DFT results

## GaB4P5 [Cm], -1.2% biaxial strain in the (001) plane
HSE06@PBE results
calculated VBM–CBM gap: 0.98 eV

## rhombohedral Sn2C3 [R3m]
vdW-DF results
remark: doubtful: it includes the strain energy of another functional's geometry
E_form: 1.33 eV per atom